Calculated properties

1. Fm-3m Co2FeAl(111) on R-3m SmSI(0001): r2SCAN+rVV10 with HSE06 band edges (remark: this method failed a lab check: a barrier's change between two metals on one substrate; 4f levels left out) electron barrier 0.406 eV, hole barrier 2.77 eV
2. Pna21 BeSiN2(010) on F-43m BAs(110): r2SCAN+rVV10 with HSE06 band edges valence offset (film less substrate) -2.93 eV, conduction offset (film less substrate) 1.82 eV